Calculated properties

| Compound | Symmetry | Method | ΔH<sub>f</sub> [eV/atom] |
|---|---|---|---|
| LaCu3In2 | Cmmm | DFT-r2SCAN | -0.31 |
| Cs2In4O7 | P-31m | DFT-r2SCAN | -1.74 |
| Au6 Bi1 Pd2 | C2/m | DFT-r2SCAN | -0.05 |
| Na1 Pd1 Rb1 Sb2 | Cmcm | r2SCAN+rVV10 | -0.50 |